Calculated properties

| Formula | Space group | Case | Method | Remark | Result |
|---|---|---|---|---|---|
| CoFe$_{7}$ | Fm$\bar{3}$m, no. 225 | - | DFT (r2SCAN) | doubtful | stiffness matrix element C11 39.38 GPa; stiffness matrix element C12 252.7 GPa; stiffness matrix element C44 -14.77 GPa |
| VIr | I4$_{1}$/amd, no. 141 | - | hybrid DFT (HSE06) | - | DOS within ~0.2 eV of E$_{F}$ 0.543 states/eV per atom; Fermi-surface average of v$_{F}$ 4.260 10⁵ m/s |
| Mn2OsC6As6 | P-31m | - | hybrid DFT (HSE06) | - | net spin moment 0.67 Bohr magnetons per atom |
| BaInAu$_{2}$Zn$_{2}$ | C2/m, no. 12 | - | DFT (PBEsol) | - | volume per atom 22.4 Å3/atom |
| SiF4 | I-43m | at 6 GPa | r2SCAN+D3(BJ) | - | min. optical phonon freq. at Γ (imag. as negative) 213.9 cm-1 |
| wurtzite Si$_{0.5}$Ge$_{0.5}$ | - | - | r2SCAN+rVV10 | - | volume per atom 21.3 Å3/atom |
| Mg$_{2}$Ge$_{3}$ | Pnnm, no. 58 | - | rMS-RPBEl | - | formation energy from the elements 0.05 eV atom⁻¹ |
| Cd2Pb2SeTe3 | R3m | - | DFT (PBEsol) | - | volume per atom 37.8 Å3/atom |
| InBNAs | Amm2, no. 38 | - | rev-vdW-DF2 | without LO-TO splitting | highest Γ-point phonon frequency 1373 cm-1 |
| AcCuF$_{6}$ | C2/m, no. 12 | - | DFT (PBEsol) | - | net spin moment 0.00 Bohr magnetons per atom |
| MoIr$_{2}$Zn | P4/mmm, no. 123 | - | DFT (PBEsol) | - | DOS within ~0.2 eV of E$_{F}$ 0.518 states/eV per atom; Fermi-surface average of v$_{F}$ 6.274 10⁵ m/s; polycrystalline shear modulus in the Voigt-Reuss-Hill approximation 137.2 GPa; Young's modulus (Voigt–Reuss–Hill average) 351.8 GPa; stiffness matrix element C11 517.1 GPa; stiffness matrix element C12 117.7 GPa |
| NaInCl$_{4}$ | I$\bar{4}$, no. 82 | - | hybrid DFT (HSE06) | - | calculated smallest direct gap 5.170 eV |
| TlCdInCl6 | P312 | - | TASK | - | calculated E$_{g}$ 4.84 eV |
| CaCu$_{4}$P$_{2}$ | R$\bar{3}$m, no. 166 | +0.5% equibiaxial strain in (0001) | DFT (r2SCAN) | - | out-of-plane strain ε$_{⊥}$ for the (0001) orientation -0.338 % |
| Y$_{5}$B | R$\bar{3}$m, no. 166 | - | PET-OMat-S (machine-learned potential) | - | stiffness matrix element C44 14.48 GPa; ν (Hill average) 0.409; speed of sound (longitudinal, polycrystalline) 3.081 km s⁻¹; polycrystalline transverse sound velocity 1.210 km s⁻¹; Debye temperature from elastic constants 133.4 K |
| BeHg$_{3}$Te$_{3}$S | R3m, no. 160 | - | hybrid DFT (HSE06) | - | electron effective mass 0.09 m_e |